{"formula": "AlAsInSb", "sg": "P3m1, #156", "case": "tellurium dopant on an arsenic site, x_Te = 11.1%", "xc": "PBEsol", "calculated HOMO-LUMO gap [eV]": 0.000}
{"formula": "In3GaSe4", "sg": "P3m1", "case": "Zn substituting for Ga, 1 in 4", "xc": "PBE+D3(BJ)", "remark": "doubtful: the moment doesn't fit the electron count, so bands are partly filled on this k-mesh", "calculated HOMO-LUMO gap [eV]": 0.000}
{"formula": "antiperovskite CTlY3", "case": "neutral carbon-site vacancy, 40-atom host supercell", "xc": "TPSS", "calculated HOMO-LUMO gap [eV]": 0.000}
{"formula": "InAlAsBi", "sg": "P3m1", "case": "Be substituting for Al, 1 in 9", "xc": "PBE", "calculated HOMO-LUMO gap [eV]": 0.000}
{"formula": "Al2N7Sc5", "sg": "C2/m, #12", "case": "carbon dopant on a nitrogen site (site 3 of 4), x_C = 14.3%", "xc": "revPBE", "calculated HOMO-LUMO gap [eV]": 0.000}
{"formula": "ordered Ge0.25Si0.75O2", "sg": "Cmmm, #65", "case": "silver dopant on a silicon site (site 1 of 2), substituted fraction x = 1/6", "xc": "r2SCAN", "calculated HOMO-LUMO gap [eV]": 0.000}
{"formula": "AlN", "case": "neutral nitrogen-site vacancy in a sheet, 32-atom host supercell", "xc": "HSE06+D3(BJ)", "calculated HOMO-LUMO gap [eV]": 0.603, "total magnetization of the cell [μB]": 1, "highest spin moment of any atom [μB]": 0.027}
{"formula": "ordered Hf0.75Zr0.25Se2", "sg": "P2/m, #10", "xc": "PBE+D3(BJ)", "calculated HOMO-LUMO gap [eV]": 0.184}